First-principles data

PbTe₂Zn (R3m), biaxially strained by -2% in the (0001) plane | DD-r2SCANH | computed band gap: 1.40 eV
CsF₇Y₂ (Cmmm) | HSE06 | computed band gap: 8.82 eV
PdRuSi2 (P4mm), on the lattice of NiPdSi2 | LDA | computed band gap: 0.00 eV
BeGa₂Te₄ (I-4), biaxially strained by +2% in the (001) plane | HSE06 | computed band gap: 1.68 eV